Formula	Symmetry	Case	Functional	Total energy with respect to the R-3m configuration with 67% unlike-atom pairs [meV atom⁻¹]
RuAl2B6	R-3m	R-3m-ordered, unlike-pair fraction 42%	PET-OMAD-S (machine-learned potential)	26.02